Simulation summary

We ran r2SCAN on a neutral vacancy on the nitrogen sublattice (next to 2 Si) in HfSi5N8 [I-4] (calculated in a cell of 28 atoms) and found that its cell spin magnetic moment is 0.999 Bohr magnetons and its maximum local spin moment is 0.179 Bohr magnetons.